DFT results

Fe2AlB2 [Cmmm], +0.5% biaxial strain in the (100) plane by GGA-PBE -> maximum first-shell Al–neighbour separation r_max 2.285 angstrom, ε_zz (z normal to the (100) plane) -0.306 %
Li2MgPb [Fm-3m] by GGA-PBEsol -> formation energy per atom -0.30 eV/atom